{"compound": "LuBiO3", "space_group": "R-3", "system": "at 8 GPa", "method": "PBE0", "computed band gap [eV]": 4.31}